Simulation summary

Crystal  Case  Method  Remark  Result
Al-site Ta at the coincidence interface of NiAl(110) on O-terminated α-quartz SiO₂(0001)  solute coverage 1 atom per 1.74 nm², 15:8 coincidence cell, 30° rotation, SiO₂ strained 2.9% and 0.8%  DFT (PBEsol)  not checked against measurements; an idealized interface, with no sites tried inside the SiO2; the partner has distorted  segregation energy from a substitutional site in bulk NiAl (negative if bound) (most stable site) -0.79 eV
W_Ni at the Σ5 (310)[001] STGB of CsCl-type NiAl  solute on the most highly compressed Ni site, 0.78 nm² of boundary per solute atom  r2SCAN meta-GGA  not checked against measurements  segregation energy from a substitutional site in bulk NiAl (negative if bound) -0.08 eV
Cu substituting for Ni at the coincidence interface of NiAl(110) with Si-terminated 3C-SiC(111)  substituting for Ni 1.1 Å from the interface plane, one solute atom per 1.16 nm², matched at 10:14 surface cells, rotated by 10.9°, SiC strained by 1.4% and -0.6%  r2SCAN meta-GGA  not checked against measurements; an idealized interface, with no sites tried inside the SiC  segregation energy from a substitutional site in bulk NiAl (negative if bound) -0.21 eV
Cu-for-Ni substitution at the NiAl(110)‖bcc-Ta(110) coincidence interface  in place of the most compressed Ni, solute density 1 per 0.70 nm², commensurate at 2:3 surface cells, rotated through 0°, Ta lattice strained by 0.1% and 0.1%  r2SCAN meta-GGA  not checked against measurements; an idealized interface, with no sites tried inside the Ta  segregation energy from a substitutional site in bulk NiAl (negative if bound) 0.02 eV